formula & space group & case & method & result & expt. \\
\hline
trigonal Ba2TeH2 & P-3m1 & under 8 GPa & r2SCAN & average volume per atom 25 Å³/atom & - \\
IrPtGeSi & Pmc21 & - & PBEsol & electrical resistivity at 300 K 25 μΩ cm & - \\
rhombohedral ScYO3 & R-3 & - & evGW0@PBEsol & computed energy band gap 6.7 eV & ScYO3 (amorphous): band gap 6.0 eV (film) \\
tetragonal Ta2V2WMn & P4mm & - & LDA (VWN) & DOS within ~0.2 eV of EF 0.788 states/eV per atom & - \\